Computed values

MACE-MPA-0+D3(BJ) (machine-learned potential) predicts that HfSnPt$_{2}$Se$_{8}$ in P2/m, monoclinic (ε_[100] = +2.4%, uniaxial) has a strain-induced change in total energy of 2.717 meV atom⁻¹ and a σ (uniaxial, tension positive) of 1.583 GPa.
PBEsol gives Cd2Zn3Te5 in I-4m2 a compression modulus of 46 GPa.
HSE06+D3 predicts that PdS$_{2}$Cl$_{6}$ in P$\bar{1}$, triclinic (at p = 2 GPa) has a d$_{max}$ from Cl to its first coordination shell of 2.293 angstrom and a volumetric change of -12.42 %.
PET-MAD-S 1.6 (machine-learned potential) gives BaMgPd$_{2}$Al$_{2}$ in P$\bar{3}$m1, trigonal a shear modulus (VRH average) of 27.52 GPa, a Young's modulus E in the Hill approximation of 71.48 GPa, a C$_{11}$ of 119.5 GPa, a C$_{12}$ of 49.18 GPa, a C$_{13}$ of 31.29 GPa and a C$_{33}$ of 84.00 GPa.
r²SCAN+rVV10 gives TaRuP in F$\bar{4}$3m, cubic a cell volume per atom of 16.4 Å³/atom.
HSE06 gives SrMgAu$_{2}$ in P4/mmm, tetragonal a calculated energy gap of 0.00 eV.
r2SCAN predicts that MgSe$_{2}$ in Pnnm, orthorhombic has a compression modulus of 54 GPa.
rigid-ion Morse (force field) gives Ca$_{3}$GeO$_{5}$ in P$\bar{4}$3m, cubic a compression modulus of 93 GPa.
HSE06 gives Ti$_{4}$TaAg$_{3}$Al$_{2}$ in P4mm, tetragonal (remark: doubtful: it includes the strain energy of another functional's geometry) an enthalpy of formation of -0.05 eV per atom.
HSE06 predicts that CaHfNi$_{2}$ in P4/mmm, tetragonal has a D(E) averaged from about 0.2 eV below to about 0.2 eV above E$_{F}$ of 0.440 states/eV per atom and a ⟨v$_{F}$⟩ of 5.357 10⁵ m/s.
PET-OMat-S (machine-learned potential) predicts that RbIr$_{2}$As$_{2}$ in I4/mmm, tetragonal has a cell volume per atom of 23.5 Å³/atom.
HISS gives SbNbO$_{4}$ in Cmc2$_{1}$, orthorhombic a calculated energy gap of 3.81 eV. Experiment gives SbNbO4 (Pna21) a band gap of 3.12 eV (powder).
r2SCAN gives Sr$_{2}$ZnO$_{2}$Br$_{2}$ in C2/m, monoclinic a static k value of 10.8.
SevenNet-0 (machine-learned potential) predicts that Sc$_{3}$Ga in Pm$\bar{3}$m, cubic has a shear modulus (VRH average) of 11.77 GPa, a Young's modulus E in the Hill approximation of 33.45 GPa, a C$_{11}$ of 76.44 GPa, a C$_{12}$ of 67.11 GPa, a C$_{44}$ of 21.46 GPa and a Poisson's ratio ν$_{H}$ in the Hill approximation of 0.421.
WC predicts that ScPdCu in I4mm, tetragonal has a D(E) averaged from about 0.2 eV below to about 0.2 eV above E$_{F}$ of 0.616 states/eV per atom and a ⟨v$_{F}$⟩ of 3.998 10⁵ m/s.
LDA predicts that ordered Rb$_{0.25}$K$_{0.5}$Na$_{0.25}$I in P2/m, monoclinic has an electron band mass of 0.29 mₑ.
PBEsol predicts that Heusler ScCu$_{2}$In ((001) biaxial strain, ε = +2%) has a calculated energy gap of 0.00 eV.
PBEsol predicts that PNbO$_{4}$ in I4$_{1}$/a, tetragonal has a cell volume per atom of 9.6 Å³/atom.
PBEsol gives VNi6Bi in P4/mmm (-1% biaxial strain in the (001) plane) a calculated energy gap of 0.00 eV.
HSE06 predicts that ordered Cd$_{0.5}$Zn$_{1.5}$SnO$_{4}$ in R$\bar{3}$m, rhombohedral has a calculated energy gap of 2.00 eV.
HSE12s predicts that L12 MnNi$_{3}$ in Pm$\bar{3}$m, cubic (ε_[110] = -1%, uniaxial) has a magnetic moment of 1.80 μB per atom. As measured, unstrained MnNi3 (Cu3Au type, Pm-3m) has a saturation moment per atom of 1.1 μB (0 K, ordered).
PBEsol predicts that K2NaOBr in P4/mmm (remark: doubtful) has a mean high-frequency relative permittivity of 3.130 and a mean long-wavelength refractive index of 1.769.
HSE06 gives ZrO$_{2}$ (zirconium(IV) oxide) in C2/m, monoclinic a density ρ of 4.633 g/cc, a mean nearest-neighbor separation of 2.000 angstrom, an a-axis lattice constant of 13.22 angstrom, a unit-cell edge length b of 3.978 angstrom, a c-axis lattice parameter of 7.027 angstrom and a β (conventional cell) of 107.1 degrees. Experiment gives ZrO2 (baddeleyite, P21/c) a density of 5.89 g/cm³ (specific gravity).
HISS gives KTaO$_{2}$ in P6$_{3}$/mmc, hexagonal a calculated energy gap of 2.47 eV.